Computed values

r2SCAN+rVV10 predicts that a substrate-free ZrO2 film with a thickness of 8 cation layers, cut parallel to the (110) plane of the polar Pca21 crystal (polar axis along c, 3 O replaced by NH on each surface per 37 Å² cell) (remark: not checked against measurements; sensitive to the arrangement of H) has an expansion (+) or contraction (−) of the 7–8 cation layer spacing relative to bulk (numbering starts at the face with the higher vacuum level) of -2.8 %.
r2SCAN+rVV10 predicts that a substrate-free HfO2 film with a thickness of 10 cation layers, cut parallel to the (011) plane of the polar Pca21 crystal (bulk polarization along c, pristine surfaces) (remark: this method missed its lab check; it may have no barrier to the lower form; only metastable) has a relative change in interlayer spacing from the bulk value for cation layers 7 and 8 (layer 1 at the positive face of the polarisation) of -5.2 %, a relative change in interlayer spacing from the bulk value for cation layers 8 and 9 (layer 1 at the positive face of the polarisation) of 10.8 % and a relative change in interlayer spacing from the bulk value for cation layers 9 and 10 (layer 1 at the positive face of the polarisation) of -16.6 %.
r2SCAN+rVV10 predicts that a substrate-free Hf0.5Zr0.5O2 film with a thickness of 8 cation layers, cut parallel to the (011) plane of the polar Pca21 crystal (polar axis c, Hf and Zr in alternate planes, in-plane lattice relaxed, with areas as cut, with 1 × (OH⁻ added on the positive face and H⁺ added on the negative face) per 37 Å² cell) (remark: not checked against measurements) has a relative change in interlayer spacing from the bulk value for cation layers 7 and 8 (layer 1 at the positive face of the polarisation) of -8.4 %.